* cubic Cs2NaRhF6 (space group Fm-3m, #225): MS2 mean atomic volume 17.0 Å³ per atom
* monoclinic TiSi2O6 (space group C2, #5), +2.4% uniaxial strain parallel to [010]: rigid-ion Morse (force field) mean atomic volume 14.7 Å³ per atom
* tetragonal SrLaAu4Sn4 (space group P4mm, #99): PET-OMat-S (machine-learned potential) mean atomic volume 25.5 Å³ per atom
* rhombohedral Ca3SeO6 (space group R-3, #148): HSE12s mean atomic volume 12.0 Å³ per atom
* MgZn6S7 (space group R3m): PET-OMAD-S (machine-learned potential) mean atomic volume 19.7 Å³ per atom
* C20H13Br2N (space group P-1): HSE06+D3 mean atomic volume 12.0 Å³ per atom
* trigonal Ta2HfS2Se4 (space group P3m1, #156), P = 1 GPa: r2SCAN+D3(BJ) mean atomic volume 22.1 Å³ per atom
* orthorhombic CSe2 (space group Pnma, #62), P = 2 GPa: HSE06+D3 mean atomic volume 25.8 Å³ per atom
* orthorhombic RuPt2NiAl4 (space group Cmmm, #65), biaxially strained by -2% in the (010) plane: GGA-PBEsol mean atomic volume 13.2 Å³ per atom
* monoclinic C3H5ClN2S (space group P21/c, #14): r2SCAN+D3(BJ) mean atomic volume 12.1 Å³ per atom
* tetragonal MgLa2CoC (space group P4/mmm, #123): GGA-PBEsol mean atomic volume 21.1 Å³ per atom
* tetragonal Pd2AuTl (space group P42/mmc, #131): PET-OMat-S (machine-learned potential) mean atomic volume 17.9 Å³ per atom
* triclinic Ag3AuCd2O8 (space group P-1, #2), biaxially strained by -1.2% in the (010) plane: GGA-PBEsol mean atomic volume 12.2 Å³ per atom
* orthorhombic Rh4AuMg3 (space group Cmmm, #65): PET-MAD-S 1.6 (machine-learned potential) mean atomic volume 14.9 Å³ per atom
* monoclinic CsTaAs2O8 (space group C2/m, #12), biaxially strained by +0.5% in the (010) plane: GGA-PBEsol mean atomic volume 18.2 Å³ per atom
* monoclinic Ta5NbS8 (space group Pm, #6): MACE-MPA-0 (machine-learned potential) mean atomic volume 19.3 Å³ per atom